low-density a-InGaZnO₄ model with ρ = 4.75 g·cm⁻³, Zn atom (bonded to 4 O and 1 H; to 5 O without the defect; 2.03 Å from the defect) at an O vacancy holding one H (charge +1; as H on metal; the missing O was bonded to 2 In, 1 Ga and 1 Zn; nearest metals Zn at 2.1 Å, Ga at 2.2 Å, In at 2.6 Å, In at 2.7 Å and Ga at 3.3 Å) by r2SCAN meta-GGA (remark: such values missed their lab check; a learned potential made the glass) -> ⁶⁷Zn NMR quadrupolar coupling parameter C_Q -14.9 MHz, quadrupolar asymmetry 0.76